Calculated properties

PBEsol on HSE06 geometries predicts that Ca on Zr's site next to a vacancy of O in monoclinic ZrO2 (space group P21/c) (charge -1, spin 1/2, on the O site with 3 Zr at a mean 2.09 Å, about C1 symmetry, nucleus: Ca with 6 O at 2.19 to 2.36 Å, part of the defect, 4.06 Å from the atom with the most spin) has a quadrupole coupling eQVzz/h of ⁴³Ca of -4.65 MHz and a net spin on the atom (in its Voronoi cell) of 0.107 electrons.

PBEsol on HSE06 geometries predicts that a Si_Al-Ca_Al pair in wurtzite AlN (charge +1, spin 1/2, about C1 symmetry, nucleus: Ca with 5 N at 2.17 to 2.88 Å, part of the defect, 2.22 Å from the atom with the most spin) has a quadrupole coupling eQVzz/h of ⁴³Ca of -2.90 MHz and a net spin on the atom (in its Voronoi cell) of 0.047 electrons.